Computed values

r2SCAN meta-GGA run on orthorhombic Li4CaEuGe2 (space group Pmm2, #25) finished: mean atomic volume = 21.5 Å³/atom
r2SCAN+U run on orthorhombic CsNpF4 (space group Pnma, #62) finished: mean atomic volume = 17.8 Å³/atom
r2SCAN meta-GGA run on tetragonal La2RuPN (space group P4/nmm, #129) finished: mean atomic volume = 19.9 Å³/atom
r2SCAN+rVV10 run on triclinic C15H11N5O (space group P-1, #2) finished: mean atomic volume = 9.5 Å³/atom